Simulation summary

TlCuInF6 (Imma) by r2SCAN shifted to the HSE06 gap → a-axis refractive index at 589 nm 1.56, index of refraction for b-polarized light (589 nm) 1.52, refractive index for 589 nm light polarised parallel to the c-axis 1.52
Cs₃YSc₂Te₆ (C2/m) by HSE06 hybrid DFT → calculated band gap 1.7 eV
K2HfTeSe2 (Cmcm) by r2SCAN+rVV10 → ⟨q_Bader⟩(K) 0.82 e, ⟨q_Bader⟩(Hf) 1.95 e, ⟨q_Bader⟩(Te) -1.15 e, ⟨q_Bader⟩(Se) -1.22 e
Cs2Ag2Cl5 (P4/mmm) by r2SCAN+rVV10 → 450 nm reflectance 4 %, 550 nm reflectance 5 %, 633 nm reflectance 9 %, 650 nm reflectance 9 %
V₄Ru₅Cu (P4/mmm) by r2SCAN meta-GGA → 450 nm reflectance 65 %, 550 nm reflectance 64 %, 633 nm reflectance 63 %, 650 nm reflectance 63 %
TlCl₄ (C2/m) by r2SCAN+rVV10 → calculated smallest direct gap 2.21 eV, calculated fundamental gap including spin–orbit effects 2.13 eV
Fe5Ni4Cu (P-1) by r2SCAN meta-GGA → N_3d(EF) of Fe in states/(eV·Fe atom) 0.66, N_3d(EF) of Ni in states/(eV·Ni atom) 0.48, N_3d(EF) of Cu in states/(eV·Cu atom) 0.17
Mo₂(PO₄)₃ (P1̄) by r2SCAN+U → asymptotic Curie temperature 12 K
Mg₆RhAg (I4/mmm) by r2SCAN meta-GGA → g(EF) 0.32 per eV per atom
Ni₃Ir₂Ga₃ (Cmmm) by r2SCAN meta-GGA → number of electrons in occupied 4p states per Ga atom 2.3, barycentre of the filled part of the Ga 4p band referenced to the Fermi energy -4.61 eV
Cr₂AlB₆ (P6/mmm) by r2SCAN meta-GGA → net magnetic moment μ 0.4 μ_B/atom
Sc₂Ni₃Rh (R3̄m) by r2SCAN meta-GGA → maximum ρλ over the transport axes 10.8 ×10⁻¹⁶ Ω m²